Simulation summary

1. tetragonal Fe2PdAg (space group #129), compare: mixture: BEEF-vdW E_f (BEEF-vdW) -0.053 eV atom⁻¹, standard deviation σ_BEEF of the formation energy E_f 0.034 eV atom⁻¹, ensemble uncertainty of the reaction energy for formation from the competing phases 13 meV per atom, ensemble fraction with E < E(competing-phase mixture) 44 %